Computed values

Calculations on Ag diffusion along the Si-terminated 3C-SiC(111)/Cu(111) coincidence interface (13:9 heterointerface supercell, azimuthal angle 13.9°, misfit strain of -1.4% and -1.4% accommodated in SiC) with DFT (PBEsol) (remark: the same calculation in r2SCAN missed its lab check; an idealized interface) yield an E$_a$ along [-101], with any defect formation energy included of 1.67 eV, an E$_a$ along [1-21], with any defect formation energy included of 1.67 eV, an activation energy in the easiest direction minus the bulk value of -0.25 eV and a segregation-corrected activation energy difference, Q$_{gb}$ + E$_{seg}$ − Q$_{bulk}$ (easiest direction) of -0.31 eV.

With RPBE, we obtain for Re diffusion along the Σ3(112)[1-10] symmetric tilt GB in bcc Mo (remark: the same calculation in r2SCAN missed its lab check) an E$_a$ along [1-10], with any defect formation energy included of 3.85 eV, an E$_a$ along [11-1], with any defect formation energy included of 3.68 eV, an activation energy in the easiest direction minus the bulk value of -0.37 eV and a segregation-corrected activation energy difference, Q$_{gb}$ + E$_{seg}$ − Q$_{bulk}$ (easiest direction) of -0.51 eV.

Calculations on tantalum volume diffusion in crystalline fcc rhodium with DFT (PBEsol) (remark: the same calculation in r2SCAN missed its lab check) yield an activation enthalpy of diffusion, including any defect formation enthalpy of 4.05 eV.

With r2SCAN meta-GGA, we obtain for diffusive transport of palladium along the Cu(111)/TiN(111) coincidence interface (TiN terminated by Ti) (4:3 heterointerface supercell, azimuthal angle 30°, misfit strain of -2.4% and -2.4% accommodated in TiN) (remark: this method missed its lab check; an idealized interface) an E$_a$ along [-101], with any defect formation energy included of 1.59 eV and an E$_a$ along [1-21], with any defect formation energy included of 1.59 eV.

With r2SCAN meta-GGA, we obtain for Cl transport along the Σ5 (001) twist grain boundary in fcc Cu (remark: this method missed its lab check) an E$_a$ along [310], with any defect formation energy included of 0.92 eV and an E$_a$ along [-130], with any defect formation energy included of 0.92 eV.

With r2SCAN meta-GGA, we obtain for Pd diffusion along the coincidence interface of Ru(0001) with Ti-terminated TiN(111) (matched at 16:13 surface cells, rotated by 13.9°, TiN strained by 0.3% and 0.3%) (remark: this method missed its lab check; an idealized interface) an E$_a$ along [2-1-10], with any defect formation energy included of 3.94 eV, an E$_a$ along [01-10], with any defect formation energy included of 3.94 eV, an activation energy in the easiest direction minus the bulk value of -1.03 eV and a segregation-corrected activation energy difference, Q$_{gb}$ + E$_{seg}$ − Q$_{bulk}$ (easiest direction) of -1.65 eV.

With DFT (PBEsol), we obtain for bulk diffusion of Mo in Ru (remark: the same calculation in r2SCAN missed its lab check) an activation enthalpy of diffusion, including any defect formation enthalpy of 5.55 eV.

With RPBE, we obtain for diffusion of Cl along the Σ9 (221)[1-10] symmetric tilt grain boundary of fcc Ir (remark: the same calculation in r2SCAN missed its lab check) an E$_a$ along [1-10], with any defect formation energy included of 2.15 eV, an E$_a$ along [11-4], with any defect formation energy included of 2.55 eV, an activation energy in the easiest direction minus the bulk value of -0.83 eV and a segregation-corrected activation energy difference, Q$_{gb}$ + E$_{seg}$ − Q$_{bulk}$ (easiest direction) of -2.43 eV.